Simulation summary

W3Te in Pm-3n, on the lattice of Nb3Te by DFT-LDA => average DOS within approximately ±0.2 eV of the Fermi level 0.686 states/eV per atom
ordered CdSe0.6Te0.4 in Immm, #71 by SCAN+rVV10 => average DOS within approximately ±0.2 eV of the Fermi level 0.175 states/eV per atom
intermetallic Nd2PtCu in Amm2, #38 by r2SCAN+SOC => average DOS within approximately ±0.2 eV of the Fermi level 1.450 states/eV per atom, maximum site-projected spin moment 2.991 μB, maximum absolute site-resolved orbital moment m_orb 0.652 μB
TiNiSi4 in R-3m by HSE12s => average DOS within approximately ±0.2 eV of the Fermi level 0.273 states/eV per atom
Ti2Ga in I4/mmm by BLYP => average DOS within approximately ±0.2 eV of the Fermi level 0.685 states/eV per atom, mean Fermi velocity ⟨v_F⟩ 2.992 10⁵ m/s
V in Fm-3m by SCAN => average DOS within approximately ±0.2 eV of the Fermi level 1.539 states/eV per atom, mean Fermi velocity ⟨v_F⟩ 3.632 10⁵ m/s, E − E_bcc 246.2 meV per atom
strontium platinum germanide (SrPtGe3) in I4mm, #107, +1.2% uniaxial strain along [001] by HSE => average DOS within approximately ±0.2 eV of the Fermi level 0.277 states/eV per atom, total energy per atom referenced to zero strain 1.055 meV per atom, uniaxial stress (tension positive) 1.158 GPa
intermetallic Zr2NbCo2 in Immm, #71 by optPBE-vdW => average DOS within approximately ±0.2 eV of the Fermi level 0.961 states/eV per atom
intermetallic LuIr in P63/mmc, #194, +2.4% uniaxial strain along [0001], other dimensions held by GGA-PBEsol => average DOS within approximately ±0.2 eV of the Fermi level 0.962 states/eV per atom, mean Fermi velocity ⟨v_F⟩ 3.457 10⁵ m/s, total energy per atom referenced to zero strain 8.481 meV per atom, uniaxial stress (tension positive) 4.934 GPa
A15 Ta3Au, +0.5% uniaxial strain along [001] by r²SCAN => average DOS within approximately ±0.2 eV of the Fermi level 1.386 states/eV per atom, total energy per atom referenced to zero strain 0.456 meV per atom, uniaxial stress (tension positive) 1.756 GPa
ordered LiIn0.75Ga0.25 in P4/mmm, #123 by r²SCAN (remark: doubtful) => average DOS within approximately ±0.2 eV of the Fermi level 0.265 states/eV per atom
TaZrCN in P63mc by HSE => average DOS within approximately ±0.2 eV of the Fermi level 0.214 states/eV per atom
Ba4CoCuAg2N2 in I4/mmm, #139 by vdW-DF-cx => average DOS within approximately ±0.2 eV of the Fermi level 0.481 states/eV per atom
intermetallic MgPdCuGa in F-43m, #216 by HSEsol => average DOS within approximately ±0.2 eV of the Fermi level 0.244 states/eV per atom, mean Fermi velocity ⟨v_F⟩ 13.40 10⁵ m/s
BaIn4GeSi2 in P4/mmm, #123 by HSE => average DOS within approximately ±0.2 eV of the Fermi level 0.432 states/eV per atom
intermetallic Fe7Co in R-3m, #166 by HISS => average DOS within approximately ±0.2 eV of the Fermi level 0.226 states/eV per atom, spin polarisation of the electronic states near the Fermi level -3.86 %, maximum site-projected spin moment 3.391 μB
palladium telluride (PdTe5) in Cmmm, #65, at 1.5 GPa by WC (remark: doubtful) => average DOS within approximately ±0.2 eV of the Fermi level 0.368 states/eV per atom
niobium vanadium nitride (NbVN2) in Imm2, #44 by r²SCAN => average DOS within approximately ±0.2 eV of the Fermi level 0.119 states/eV per atom
Cu2CdSnS2Te2 in Fmm2, #42, at 0.5 GPa by DFT-LDA => average DOS within approximately ±0.2 eV of the Fermi level 0.091 states/eV per atom
intermetallic TaMn4Ru in F-43m, #216, +2% biaxial strain in the (111) plane by GGA-PBEsol => average DOS within approximately ±0.2 eV of the Fermi level 1.004 states/eV per atom, total energy per atom referenced to zero strain 15.43 meV per atom, average in-plane stress (σ_xx + σ_yy)/2 (tensile > 0) 9.981 GPa
intermetallic Co4Ti3Al in Im-3m, #229 by optB88-vdW => average DOS within approximately ±0.2 eV of the Fermi level 0.925 states/eV per atom, spin polarisation of the electronic states near the Fermi level 20.17 %, maximum site-projected spin moment 0.496 μB
ordered Sn0.375Ge0.625 in Cm, #8, +3% biaxial strain in the (001) plane by N12 => average DOS within approximately ±0.2 eV of the Fermi level 0.076 states/eV per atom
intermetallic BaAgGa3 in I4mm, #107 by OFR2 => average DOS within approximately ±0.2 eV of the Fermi level 0.414 states/eV per atom
WRh2Cu in I4/mmm by r²SCAN => average DOS within approximately ±0.2 eV of the Fermi level 0.420 states/eV per atom, mean Fermi velocity ⟨v_F⟩ 5.859 10⁵ m/s